Simulation summary

Q: What does DFT (r2SCAN) give for a nitrogen substitutional on oxygen in alpha-aluminum oxide (R3̄c) (spin-polarized, total moment 1 μB at charge state 0 and 0 μB at charge state -1) (remark: such values missed their lab check)?
A: The emission bandwidth at 0 K for electron capture by a center of charge 0 is 0.80 eV.

Task: estimate the DD-r2SCAN result for As on Ga's site next to interstitial H in zinc-blende GaAs (F-43m) (net spin 1 μB at charge 0 and 0 μB at charge -1) (remark: one charge is never the lowest (negative U); such values missed their lab check).
Answer: emission bandwidth at 0 K for electron capture by a center of charge 0 0.12 eV and emission linewidth at 0 K for hole capture by the -1 charge state 0.11 eV

Q: What does HISS give for a vacancy of Hf next to a vacancy of O in monoclinic HfO2 (P21/c) (on the O site with 3 Hf neighbours at a mean 2.08 Å, net spin 0 μB at charge -2 and 1 μB at charge -3, in a metastable form at charge -2) (remark: the host also self-traps holes; such values missed their lab check)?
A: The emission linewidth at 0 K for hole capture by the -3 charge state is 0.53 eV.

Task: estimate the hybrid DFT (HSE06) result for an iron substitutional on hafnium in ordered Hf₀.₅Zr₀.₅O₂ (Pc) (spin magnetic moments of 4 and 5 μB in charge states +2 and +1, respectively, metastable in charge state +1) (remark: the same atoms are lower as another defect; a lower electronic state was found; such values missed their lab check).
Answer: emission bandwidth at 0 K for electron capture by a center of charge +2 0.57 eV